Within r2SCAN+D4, Sr5MgSe4S2 in C2/m, no. 12 is found to have an orientationally averaged effective hole mass (harmonic average) of 0.493 mₑ. Al7P4Sb3 in R3, no. 146 was studied in r²SCAN, where its orientationally averaged effective hole mass (harmonic average) equals 0.331 mₑ. ordered Mg0.75Cd0.25O in R-3m, no. 166 was studied in WC (remark: doubtful), where its orientationally averaged effective hole mass (harmonic average) equals 0.967 mₑ. LiBaAs in P6_3/mmc, no. 194 was studied in GGA-PBEsol, where its orientationally averaged effective hole mass (harmonic average) equals 0.191 mₑ. Na2LaBiTe4 in P2/m, no. 10 was studied in r²SCAN (remark: doubtful: two programs disagree under PBEsol), where its orientationally averaged effective hole mass (harmonic average) equals 0.414 mₑ. ordered CsK0.5Rb0.5PtC2 in Cm, no. 8 was studied in HSE12+SOC (remark: doubtful), where its orientationally averaged effective hole mass (harmonic average) equals 0.485 mₑ. ZrHf2O6 in Cm, no. 8 was studied in r2SCAN+D3(BJ)-ATM, where its orientationally averaged effective hole mass (harmonic average) equals 2.620 mₑ. Within GGA-PBEsol, BaPbBO3Br in P3 is found to have an orientationally averaged effective hole mass (harmonic average) of 1.976 mₑ, a polycrystalline shear modulus in the Voigt-Reuss-Hill approximation of 10.46 GPa, a VRH Young's modulus of 27.53 GPa, a highest Γ-point phonon frequency of the simulation cell of 1201 cm⁻¹, a Hill-averaged Poisson ratio of 0.316 and a polycrystalline longitudinal sound velocity of 2.749 km s⁻¹.